Computed values

vdW-DF3-opt1 run on ZnIn2Se4 (P-42m, tetragonal) finished: elastic constant C13 = 32.46 GPa, elastic constant C33 = 55.62 GPa, elastic constant C44 = 29.60 GPa, Poisson's ratio (Hill average) = 0.283, longitudinal speed of sound in a polycrystal = 3.513 km/s, transverse speed of sound in a polycrystal = 1.933 km/s
HSE06 run on RuCuZn2 (P4/mmm) finished: elastic constant C13 = 133.1 GPa, elastic constant C33 = 216.2 GPa, elastic constant C44 = 122.0 GPa, Poisson's ratio (Hill average) = 0.287, longitudinal speed of sound in a polycrystal = 5.325 km/s, transverse speed of sound in a polycrystal = 2.911 km/s
PBEsol run on CaNi4S6O2 (R-3m) finished: elastic constant C13 = 31.73 GPa, elastic constant C33 = 61.90 GPa, elastic constant C44 = 11.13 GPa, highest zone-centre vibration of the computed cell = 453.7 cm⁻¹, largest spin moment on one atom = 0.156 μB, Poisson's ratio (Hill average) = 0.323
PBEsol run on GeSi11 (P-4m2, tetragonal) finished: elastic constant C13 = 60.84 GPa, elastic constant C33 = 152.8 GPa, elastic constant C44 = 73.17 GPa, Poisson's ratio (Hill average) = 0.228, Vickers hardness (empirical estimate) = 9.204 GPa, longitudinal speed of sound in a polycrystal = 8.148 km/s